DFT results

Within MACE-MPA-0 (machine-learned potential), Ag₂AsBaSbSr (space group Imm2) is found to have a bulk elastic modulus of 40 GPa.